Simulation summary

Calculations on CdPb$_3$Se$_4$ in R$\bar{3}$m (temperature: 600, bands: hse06, doping: 19) with Boltzmann transport at a constant relaxation time (r2SCAN's bands fitted to HSE06's, with spin-orbit coupling) yield a thermoelectric power from the band structure alone for 10¹⁹ holes/cm³ at 600 K of 192 μV K⁻¹, a transport effective mass at a hole density of 10¹⁹ cm⁻³ and 600 K of 0.24 m₀, a Fermi surface complexity factor at a hole concentration of 10¹⁹ cm⁻³ and 600 K of 0.8, a power factor S²σ at optimal hole doping at 600 K for a relaxation time of 10 fs of 5.4 μW/(cm K²), a p-type PF_max (best axis, 600 K, τ = 10 fs) of 19.5 μW/(cm K²) and a p-type power factor anisotropy at 600 K (best-axis peak over worst-axis value at the same doping) of 1.3.
Calculations on SSe$_3$Zn$_4$ in R3m (temperature: 600, bands: hse06, doping: 19) with Boltzmann transport at a constant relaxation time (r2SCAN's bands fitted to HSE06's, with spin-orbit coupling) yield a thermoelectric power from the band structure alone for 10¹⁹ holes/cm³ at 600 K of 357 μV K⁻¹, a transport effective mass at a hole density of 10¹⁹ cm⁻³ and 600 K of 0.80 m₀, a Fermi surface complexity factor at a hole concentration of 10¹⁹ cm⁻³ and 600 K of 1.0, a power factor S²σ at optimal hole doping at 600 K for a relaxation time of 10 fs of 11.7 μW/(cm K²), a p-type PF_max (best axis, 600 K, τ = 10 fs) of 14.9 μW/(cm K²) and a p-type power factor anisotropy at 600 K (best-axis peak over worst-axis value at the same doping) of 2.9.
With Boltzmann transport at a constant relaxation time (r2SCAN's bands fitted to HSE06's, with spin-orbit coupling), we obtain for Cd$_2$HgMgTe$_4$ in I$\bar{4}$2m (temperature: 600, bands: hse06, doping: 19) a thermoelectric power from the band structure alone for 10¹⁹ holes/cm³ at 600 K of 373 μV K⁻¹, a transport effective mass at a hole density of 10¹⁹ cm⁻³ and 600 K of 0.61 m₀, a Fermi surface complexity factor at a hole concentration of 10¹⁹ cm⁻³ and 600 K of 1.8, a power factor S²σ at optimal hole doping at 600 K for a relaxation time of 10 fs of 17.2 μW/(cm K²), a p-type PF_max (best axis, 600 K, τ = 10 fs) of 17.5 μW/(cm K²) and a p-type power factor anisotropy at 600 K (best-axis peak over worst-axis value at the same doping) of 1.0.
With Boltzmann transport at a constant relaxation time (r2SCAN's bands fitted to HSE06's, with spin-orbit coupling), we obtain for CaP$_2$Zn$_2$ in P$\bar{3}$m1 (temperature: 600, bands: hse06, doping: 19) a thermoelectric power from the band structure alone for 10¹⁹ holes/cm³ at 600 K of 361 μV K⁻¹, a transport effective mass at a hole density of 10¹⁹ cm⁻³ and 600 K of 0.44 m₀, a Fermi surface complexity factor at a hole concentration of 10¹⁹ cm⁻³ and 600 K of 2.6, a power factor S²σ at optimal hole doping at 600 K for a relaxation time of 10 fs of 24.5 μW/(cm K²), a p-type PF_max (best axis, 600 K, τ = 10 fs) of 24.9 μW/(cm K²) and a p-type power factor anisotropy at 600 K (best-axis peak over worst-axis value at the same doping) of 1.0.
Calculations on Ca6Sn2NF in Fm-3m (temperature: 600, bands: hse06, doping: 19) with Boltzmann transport at a constant relaxation time (r2SCAN's bands fitted to HSE06's, without spin-orbit coupling) yield a thermoelectric power from the band structure alone for 10¹⁹ holes/cm³ at 600 K of 320 μV K⁻¹, a transport effective mass at a hole density of 10¹⁹ cm⁻³ and 600 K of 0.16 m₀, a Fermi surface complexity factor at a hole concentration of 10¹⁹ cm⁻³ and 600 K of 7.4, a power factor S²σ at optimal hole doping at 600 K for a relaxation time of 10 fs of 34.0 μW/(cm K²), a p-type PF_max (best axis, 600 K, τ = 10 fs) of 34.0 μW/(cm K²) and a p-type power factor anisotropy at 600 K (best-axis peak over worst-axis value at the same doping) of 1.0.